Computed values

formula & system & method & remark & ²⁷Al principal hyperfine constant A$_{ii}$ (smallest in magnitude) [MHz] & ²⁷Al principal hyperfine constant A$_{ii}$ (middle in magnitude) [MHz] & largest-magnitude principal component of A(²⁷Al) [MHz] \\
\hline
aluminium nitride & pair made of a C dopant on a N site and a C dopant on a N site, charge +3, spin 1/2, about Cs symmetry, nucleus: Al with 4 N at 1.87 to 1.91 Å, 3.8 Å from the atom with the most spin, mean of 2 alike & HSE & the isotropic part lacks core polarization & 4.13 & 4.42 & 5.52 \\
corundum (aluminum(III) oxide) & pair made of a vacant Al site and an Y dopant on an Al site, charge 0, spin 1/2, about C1 symmetry, nucleus: Al with 6 O at 1.86 to 1.97 Å, part of the defect, 3.64 Å from the atom with the most spin & HSE & a lower, rearranged state exists; the isotropic part lacks core polarization & 0.30 & -0.85 & -0.87 \\